DFT-PBEsol predicts that KZn2Cd2As3 in R-3m has a lowest optical phonon at the zone centre (negative if imaginary) of -31.25 cm⁻¹.

vdW-DF3-opt1 predicts that WPd3 in Fmmm has a volume of 14.7 Å³/atom.

Experimentally, In2Te (phase not stated) has a density of 6.47 g/cm³. DFT-r2SCAN gives orthorhombic In2Te in Cmcm, orthorhombic a lattice constant a of 4.398 Å, a lattice constant b of 13.14 Å, a lattice constant c of 6.374 Å, a density of 6.441 g/cm³ and a mean distance to the nearest neighbour of 3.076 Å.

DFT-r2SCAN predicts that Os2AlInO8 in P-1 has a net moment of 0.16 μB/atom.

DFT-PBEsol gives HfCuZn6 in P4/mmm a bulk modulus of 115 GPa.

PET-MAD-S 1.6 (machine-learned potential) predicts that CsTlZrF6 in P312 has a lowest optical phonon at the zone centre (negative if imaginary) of -44.84 cm⁻¹.

r2SCAN+D3(BJ)-ATM predicts that CdHgZn2Se4 in R3m has a hole mass (harmonic mean over directions) of 0.203 m_e.

DFT-r2SCAN predicts that cubic Ti3Sn in Pm-3n, cubic has an energy of formation of -0.32 eV/atom.

M11-L predicts that trigonal ScAl5N6 in P3m1, trigonal (biaxially strained by +3% in the (0001) plane, cell otherwise fixed) has a calculated band gap of 3.35 eV.

DFT-HSE06 gives Sr2AgSn3 in Cm a bulk modulus of 40 GPa.

DFT-PBEsol gives hexagonal CoCN2 (cobalt carbodiimide) in P63/mmc, hexagonal (-1% (0001) biaxial strain) a volume of 8.4 Å³/atom.

PET-OMat-S (machine-learned potential) predicts that In5ScN6 in P31m has a shear modulus (Hill average) of 53.96 GPa, a Young's modulus (Hill average) of 141.0 GPa, an elastic constant C11 of 198.5 GPa, an elastic constant C12 of 91.32 GPa, an elastic constant C13 of 79.94 GPa and an elastic constant C33 of 193.3 GPa.